Computed values

triclinic C22H22Cl2S2 (No. 2) by r²SCAN+rVV10 → carbon 2p occupation number per atom 3.1, hydrogen 1s occupation number per atom 0.7, band center ε_1s − E_VBM of occupied H states -5.55 eV, sulfur 3p occupation number per atom 3.9, band center ε_3p − E_VBM of occupied S states -4.14 eV, chlorine 3p occupation number per atom 5.1
hexagonal BiZnTi6 (No. 187) by r2SCAN meta-GGA → mean net atomic charge of Ti from Bader analysis 0.49 e, mean net atomic charge of Zn from Bader analysis -1.19 e, mean net atomic charge of Bi from Bader analysis -1.73 e
Sr2AlZrO6 (Fm-3m) by r2SCAN meta-GGA → shear modulus μ 89.6 GPa, Young's modulus 228 GPa, Poisson's ratio 0.27, ρ 5.18 g/cc, incompressibility K 165 GPa, universal anisotropy index A^U 0.04
orthorhombic ZnPd2Mg2Sc (No. 26) by r2SCAN meta-GGA → unscreened plasma frequency 4.55 eV, root-mean-square Fermi velocity 5.23 ×10⁵ m/s, figure of merit ρ0λ 13.7 ×10⁻¹⁶ Ω m², lowest free-carrier plasma energy 4.21 eV, ħω_p (max) 5.11 eV, resistivity–mean free path product along the best axis 10.0 ×10⁻¹⁶ Ω m²
monoclinic Fr3S2O8 (No. 12) by r2SCAN meta-GGA → heat of formation -1.77 eV per atom
MgVRhIr (F-43m) by r2SCAN meta-GGA → net spin moment 0.25 μB per atom
tetragonal Ga6ScY (No. 123) by r2SCAN meta-GGA → mean atoms-in-molecules (AIM) basin volume for Y 15.0 Å^3, mean atoms-in-molecules (AIM) basin volume for Sc 11.4 Å^3, mean atoms-in-molecules (AIM) basin volume for Ga 19.6 Å^3
NASICON-type RbSn2P3O12 by r2SCAN meta-GGA → mean atoms-in-molecules (AIM) basin volume for Rb 24.4 Å^3, mean atoms-in-molecules (AIM) basin volume for Sn 9.5 Å^3, mean atoms-in-molecules (AIM) basin volume for P 2.7 Å^3, mean atoms-in-molecules (AIM) basin volume for O 15.8 Å^3
WSi (P213) by r2SCAN meta-GGA → ε′(633 nm) 3.2, imaginary relative permittivity (2nk) at 633 nm 10
ZnPt2RhO6 (Cmmm) by r2SCAN meta-GGA → absolute value of the spin moment μS at the Rh site (SOC included) 0.23 μ_B, net spin moment with SOC 0.39 μB per formula unit
rhombohedral Fe2ZnO4 (No. 160) by r²SCAN+U → m*_DOS (electrons) 3.0 mₑ, electron effective density of states (Nc) at 300 K 1.3e+20 per cm³, gap to the next-higher conduction band in the same spin channel 0.00 eV, E_CBM(opposite spin) − E_CBM 0.41 eV, effective mass of a hole (m*h) 4.2 mₑ, mh* (DOS) 2.1 mₑ
tetragonal NiMgGe (No. 139) by r2SCAN meta-GGA → reflectivity for light of wavelength 450 nm 44 %, reflectivity for light of wavelength 550 nm 52 %, reflectivity for light of wavelength 633 nm 50 %, reflectivity for light of wavelength 650 nm 51 %
Rb2CmO3 (C2/m) by r2SCAN meta-GGA → unscreened plasma frequency 0.84 eV, root-mean-square Fermi velocity 1.01 ×10⁵ m/s, figure of merit ρ0λ 82.4 ×10⁻¹⁶ Ω m², lowest free-carrier plasma energy 0.67 eV, ħω_p (max) 0.91 eV, resistivity–mean free path product along the best axis 71.9 ×10⁻¹⁶ Ω m²
rhombohedral HgK6F8 (No. 148) by r2SCAN meta-GGA → EFG Vzz (K) 1.12 ×10²¹ V/m², electric field gradient asymmetry η at the potassium nucleus 0.49, magnitude of CQ(K) 1.63 MHz, highest K NQR frequency 0.848 MHz
ScGaO3 (R-3) by r2SCAN meta-GGA → energy offset between the first and second valence bands 0.06 eV
monoclinic Mn5AgBr12 (No. 12) by r²SCAN+U+rVV10 shifted to the HSE06 gap → static refractive index n(0) 2.51, electronic part of the relative permittivity (εel) 6.29, refractive index at 589 nm 1.82, long-wavelength birefringence 0.735, optical anisotropy Δn (589 nm) 0.282, photon energy hν at the 1 per micron onset of direct absorption 0.81 eV